Calculated properties

We ran optB88-vdW//rev-vdW-DF2 on the reaction SiH3N(CH3)2* → SiH2N(CH3)2* + H* on Si-terminated PtSi(011) (axes b < a < c) precovered with 17.7 Pt per nm² (1.58 nm² cell) (remark: the same calculation in rev-vdW-DF2 missed its lab check on clean surfaces' barriers; an adsorbed state may be short-lived; it may split as it lands; the saddle has no imaginary mode on a rigid slab) and found that its ETS − EIS, with the adsorbed reactant as initial state is 0.03 eV.
When a slab model of the orthorhombic Pca21 ZrO2 (001) surface (free-standing, 6 cation layers) (polar axis c, 1×2 cell, with 2 × (OH⁻ added on the positive face and H⁺ added on the negative face), doped with 1 Al for Zr and 1 F for O per 53 Å² cell, dopants in the outermost cation layer at the polarization's positive face) is calculated with PBEsol on r²SCAN+rVV10 geometries (remark: not checked against measurements; sensitive to the arrangement of H), the change in vacuum-level offset upon doping (positive-polarization face minus negative-polarization face) is -0.08 eV.
When one Kr atom in glassy MgSiO3 (at one cell's bottleneck, in a ring of 3 Mg, 2 Si and 5 O atoms, centred 1.49 Å from the nearest atom of the undisturbed glass, closest contact Kr to O 2.55 Å) is calculated with r²SCAN+rVV10 (remark: not checked against measurements; a learned potential made the glass; bonds of the glass change; one of the path's saddles is unconfirmed, so the barrier may be too low; a lower path may be missing), the percolation barrier for permeation through the glass, measured from the free gas is 4.40 eV, the energy barrier for diffusion along the easiest path through the glass (highest point minus lowest-energy site) is 3.77 eV and the change in the permeation barrier due to zero-point motion is 0.03 eV.
We ran rev-vdW-DF2 on the reaction HfCpCl2* → HfCpCl* + Cl* on Si-terminated HfSi(210) (axes b < c < a) and found that its Hf–Cl distance in the transition state, breaking bond is 3.57 Å, its abs(ν_imag) at the TS, rigid slab is 37 cm^-1, its Q_ads^TS (Bader, net) is -0.42 e and its zero-point energy contribution to the forward activation barrier is -0.04 eV.
When SiH2Cl adsorbed on Si-terminated tetragonal WSi2(112) precovered with 14.5 Si per nm² (1.24 nm² cell) is calculated with RPBE//rev-vdW-DF2 (remark: the same calculation in rev-vdW-DF2 missed its lab check on clean surfaces; the surface itself rearranges; the search may have missed a lower arrangement of the layer), the formation energy taking SiH4(g), HCl(g) and H2(g) as reference states is -1.36 eV and the change in adsorption energy relative to the clean surface (positive = weaker binding) is -0.16 eV.
We ran r²SCAN on an O atom (bonded to 1 In and 2 Ga; 3.73 Å from the defect) at interstitial H (charge +1; as a hydroxyl; nearest metals Ga at 2.4 Å, Ga at 2.6 Å, Ga at 2.9 Å, Ga at 2.9 Å and In at 3.1 Å) in a-In-Ga-O (cation ratio In:Ga = 1:5) (remark: not checked against measurements; a learned potential made the glass; includes a lasting rearrangement of the glass; without the cell's charged background, about 0.2 eV higher per unit of positive charge; with the core hole its sign may differ) and found that its ΔEB(O 1s, initial state) with respect to the pristine-film O average is -0.37 eV and its ΔEB(O 1s, initial state) with respect to the same site in the defect-free cell is 0.09 eV.
We ran optB88-vdW//rev-vdW-DF2 on ZrBr4* + AlH3* → AlH3Br* + ZrBr3* on the Al-terminated (110) surface of D0₂₃ ZrAl3 (remark: the same calculation in rev-vdW-DF2 missed its lab check; the barrier may be too low, as DFT didn't follow the whole path; a much lower path may exist) and found that its activation energy relative to the separately adsorbed reactants is 1.50 eV.
When an O atom (bonded to 1 In and 3 Zn at 1.91 to 2.13 Å) in a-In-Zn-O (cation ratio In:Zn = 1:3) (defect-free, quenched sample 6) is calculated with r²SCAN (remark: such values missed their lab check; a learned potential made the glass), the C_Q (e²qQ/h) of ¹⁷O is 1.73 MHz and the electric field gradient asymmetry parameter is 0.49.
We ran DD-PBE0 on HSE06 geometries on a Si–vacancy defect pair (Si_In–V_P) in InP (charge +1, spin 1/2, about Cs symmetry, nucleus: In with 3 P at 2.59 to 2.67 Å and 1 In at 3.22 Å, 4.13 Å from the atom with the most spin, mean of 2 alike) and found that its spin density integrated over the atom's Voronoi cell is 0.025 electrons.
When polar o-HfO2 with 6.25% of the cations replaced by La and 1.56% of the O sites left vacant as compensation ((111) film at -2% biaxial strain, one quasi-random Hf30La2O63 cell, lowest unconstrained path found for polarization reversal in 32 formula units) is calculated with r²SCAN (remark: not checked against measurements), the activation barrier for ferroelectric switching is 53.1 meV per formula unit.
When C on O's site next to F on O's site in HfZrO4 (Pc) (polar orthorhombic phase, Hf and Zr in alternate (001) planes, charge 0, spin 1/2, on the O site with 1 Hf and 2 Zr at a mean 2.11 Å and the O site with 2 Hf and 2 Zr at a mean 2.19 Å, about C1 symmetry, nucleus: O with 2 Zr at 2.13 to 2.25 Å and 2 Hf at 2.15 to 2.25 Å, 2.55 Å from the atom with the most spin) is calculated with HSE06 (remark: this charge is never the stable one), the principal component of A(¹⁷O) with the smallest absolute value is -20.2 MHz, the principal component of A(¹⁷O) with the second-largest magnitude is -20.5 MHz, the ¹⁷O A-tensor eigenvalue of largest magnitude is -47.6 MHz and the A_iso^core(¹⁷O) is 7.13 MHz.
When the reaction 1/2 O2(g) → O(surface) on diamond(100)-(2×1), with one H on each dimer atom, after adsorbing 15.8 O per nm² (1.01 nm² cell) is calculated with HSE06//r²SCAN+rVV10 (remark: r2SCAN+rVV10 missed its lab check on metals), the integral reaction energy at this coverage, averaged from zero coverage is -1.59 eV and the mean ΔE_rxn from 7.9 nm⁻² up to this coverage is -1.40 eV.
When Ta substituting for Ni at the Σ9 (221)[1-10] symmetric tilt grain boundary in CsCl-type NiAl (one solute atom per 0.74 nm²) is calculated with RPBE (remark: not checked against measurements; may depend strongly on the coverage; the cut leaves faces that lie above the crystal's plain ones), the ΔW_sep per solute atom (Rice-Wang), as-cleaved solute site, negative for embrittlement is 0.50 eV.
We ran DD-PBE0 on HSE06 geometries on a Si–vacancy defect pair (Si_Al–V_Al) in AlN (charge +1, spin 3/2, about C1 symmetry, nucleus: Al with 4 N at 1.87 to 1.89 Å, 1.87 Å from the atom with the most spin) (remark: the ground state is unsure) and found that its spin density integrated over the atom's Voronoi cell is 0.002 electrons.
We ran HSE06 on O_i close to the Ge(001)–Al2O3 boundary (0.5 Å into the Ge from interface 2, the lower (001) face of Ge against Al2O3, bonded to 3 Ge at charge 0, bonded to 1 Al + 2 Ge at charge -2, Fermi level at the VBM of Ge, against O2 molecules) (remark: one site in one model; not converged with the cell's size; not checked against measurements) and found that its formation energy, charge state 0 is -1.83 eV.
We ran LAK on r²SCAN geometries on an O atom (bonded to 3 In and 1 Zn; 3.49 Å from the defect) at interstitial H (charge +1; as a hydroxyl; nearest metals Zn at 2.4 Å, Zn at 2.6 Å, In at 2.7 Å, In at 2.9 Å and In at 2.9 Å) in a-In-Zn-O (cation ratio In:Zn = 2:1) (remark: such values missed their lab check; a learned potential made the glass) and found that its C_Q (e²qQ/h) of ¹⁷O is 1.03 MHz.
When O vacancy with 2 added H atoms near the amorphous HfO2/amorphous Al2O3 interface (0.1 Å into the amorphous Al2O3 from interface 1) is calculated with HSE06 (remark: one site in one model; the defect moves or rebonds away from this site; a lower structure may be missing; the passivant doesn't stay bonded at the defect; its depth differs with its charge; not checked against measurements), the binding energy against dissociation into 2 free H atoms (positive = bound), at EF = EV of amorphous HfO2 is 9.92 eV and the Eb relative to 2 free H atoms (positive if bound), EF at midgap of a-HfO2 is 4.37 eV.
When gas-phase dissociative electron capture by [SbCl3(py)] producing Cl⁻ and neutral [SbCl2(py)] (py: pyridine) is calculated with CCSD(T)//ωB97X-D3(BJ) (remark: not checked against measurements), the thermochemical reaction threshold ΔE(0 K) is -0.06 eV.
When the dissociation of SiH3OC(CF3)(CHC(CF3)(O))* into hfac* and SiH3* on the Ir(111) surface (hfac: hexafluoroacetylacetonate) is calculated with rev-vdW-DF2 (remark: this method missed its lab check; the path may rise further; it probably has a faster way to split; only an estimate, as no saddle converged; further bonds break past the saddle), the ETS − EIS, with the adsorbed reactant as initial state is 0.14 eV and the transition-state energy relative to the gas-phase reactant is -0.07 eV.
We ran r²SCAN+rVV10 on one N2 molecule in amorphous GeSe (at one cell's lowest site, centred 3.34 Å from the nearest atom of the undisturbed glass, closest contact N to Ge 3.35 Å) (remark: not checked against measurements; a learned potential made the glass) and found that its incorporation energy relative to the isolated gas species (negative if bound) is -0.20 eV and its change in zero-point energy on dissolution is 0.02 eV.
We ran HSE06-D3(BJ)//r²SCAN+rVV10 with a ωB97M-V cluster correction on the etch step (*O)3Si(NH2) + HCl(g) → (*O)2SiCl(NH2) + *OH (HCl breaking the Si-O back bond) on (101) surface of α-cristobalite SiO2 with a single-silanol density of 4.9 nm⁻² (1.63 nm² cell) (remark: r2SCAN+rVV10 missed its lab check on barriers; a higher saddle may lie on the way; a proton is already shared or passed in the adsorbed state) and found that its activation energy Ea with respect to the adsorbed reactant state is 1.87 eV and its overall forward barrier (maximum energy rise between any two states in reaction order) is 1.87 eV.
We ran RPBE on rescaled r²SCAN geometries on a freestanding 1.3-nm-diameter nanowire oriented along the [100] direction of HfSi2 (Cmcm, #63) (30 atoms per repeat, as Hf10Si20, 300 K, current along the wire) (remark: not checked against measurements; partly reconstructed from the ideal cut) and found that its Sharvin conductance at a Fermi-level offset of -0.2 eV is 3.69 G₀, its Sharvin conductance at a Fermi-level offset of -0.1 eV is 2.65 G₀, its Sharvin conductance at a Fermi-level offset of +0.1 eV is 6.02 G₀ and its Sharvin conductance at a Fermi-level offset of +0.2 eV is 5.93 G₀.
When Si-Ge bond breaking by F⁻(aq) in SiGe modeled as a SiH2(GeH3)-GeH3 cluster (2 further explicit waters, etchant at 1 mol/L, associative path) is calculated with DLPNO-CCSD(T)/CBS//B3LYP-D4 plus ωB97M-V/SMD solvation (remark: this method missed its lab check; the change with temperature is unreliable; ωB97M-V's barriers for Ge and SiGe are far above those from measured etch rates), the log10(k_Eyring/s⁻¹) per bond at 80 °C with 1 mol/L etchant is 0.9.
When an F atom (in F5Mo; bonded to Mo, and to In of the surface) of reacted MoF6 (split into F5MoO (with O from the slab, on In) and F (on In)) on hydroxyl-terminated bixbyite In2O3(111) with 3.4 bridging OH groups per square nanometer (coverage 0.56 per nm²) is calculated with PBEsol ΔSCF on r²SCAN+rVV10 geometries (remark: its lab check passed, but had no case like this; other products may be lower), the F 1s binding energy (referenced to the vacuum level of the adsorbate-free surface, calibrated to one measured line) is 689.15 eV.
We ran r²SCAN+rVV10 on the reaction Hf* + 4 F* + 2 Si(CH3)3(OCH3)(g) → Hf vacancy + HfF2(OCH3)2(g) + 2 SiF(CH3)3(g) at a top Hf atom (originally bonded to 6 F) on HfF4(-111) (1.78 nm² cell) (remark: this method missed its lab check on which materials etch) and found that its net reaction energy per atom removed is 2.67 eV.
When a Na interstitial defect (Na_i) in orthorhombic Sb2Se3 is calculated with r²SCAN+rVV10 (remark: this charge state isn't settled), the Bader charge of the Na atom in charge state -1 is 0.83 e.
We ran PBEsol on HSE06 geometries on Cl on C's site next to Si on C's site in 4H-SiC (P63mc) (4H polytype, charge +2, spin 1/2, on the hexagonal site of C and the quasi-cubic site of C, about Cs symmetry, nucleus: C with 4 Si at 1.87 to 1.90 Å, 4.37 Å from the atom with the most spin, mean of 2 alike) and found that its ¹³C isotropic hyperfine parameter a_iso is 19.8 MHz, its anisotropic ¹³C HFC A_aniso (A∥ = A_iso + 2A_aniso) is 1.02 MHz and its spin density integrated over the atom's Voronoi cell is 0.012 electrons.
We ran transition-state theory on r²SCAN+rVV10 on the reaction Si-Si + HCl → Si-Cl + H-Si of one molecule with one Si-Si bond in hydrogenated amorphous silicon, with 10% H (modelled as H12Si108) (at one 2.29 Å bond picked as typical, with the attacked Si bonded to 1 H and 3 Si, and the leaving Si to 4 Si at angles of 103°, 113° and 123° to the bond) (remark: not checked against measurements; a learned potential made the glass; may be several orders of magnitude too high; the attacked bond doesn't fully break; no tunnelling or back reaction) and found that its log10 of the rate constant in s⁻¹ from the pre-reaction complex at 25 °C is 11.0.
When the reaction Ti(CH3)Cl3* + Al* → Ti(CH3)Cl2* + AlCl* on Al-terminated Al3Ti(110) is calculated with optB88-vdW//rev-vdW-DF2 (remark: this method puts whole depositions too far uphill), the energy of reaction with all species adsorbed separately is 0.11 eV.
When an In atom (bonded to 6 O; 2.98 Å from the defect) at interstitial H (charge -1; as a hydroxyl; nearest metals Ga at 2.3 Å, In at 2.6 Å, In at 2.8 Å, In at 2.8 Å and Ga at 3.0 Å) in amorphous InGaZnO_x (In/Ga/Zn molar ratio 3/1/2) is calculated with r²SCAN (remark: not checked against measurements; a learned potential made the glass; it may ionize in a larger cell; metals trap two of the electrons, and in HSE06 such forms are almost never as stable as charge +1; without the cell's charged background, about 0.2 eV higher per unit of positive charge; with the core hole its sign may differ), the ΔEB(In 1s, initial state) with respect to the pristine-film In average is 0.02 eV and the ΔEB(In 1s, initial state) with respect to the same site in the defect-free cell is 0.01 eV.
We ran rev-vdW-DF2 on the band of the rock of CH3 bonded to N (the 2nd highest in wavenumber of 3 such; one mode per cell) at the reacting site after the step SiMe3(NMe2) → SiMe3* + NMe2* on bare rhodium (111) substrate (1.0 nm² cell) (remark: such values missed their lab check in r2SCAN+rVV10; the product may have lower forms) and found that its harmonic frequency is 1080 cm^-1.
We ran PBEsol on HSE06 geometries on a Cl interstitial defect (Cl_i) in Si (charge 0, spin 1/2, about C2 symmetry, nucleus: Si with 1 Cl at 2.17 Å and 3 Si at 2.31 to 2.37 Å, with the most spin, mean of 2 alike) (remark: the cell is far too small for this state; sensitive to the k-mesh; the isotropic part lacks core polarization) and found that its A_iso(²⁹Si) is -62.5 MHz and its anisotropic ²⁹Si hyperfine constant b (A∥ = a + 2b) is -4.54 MHz.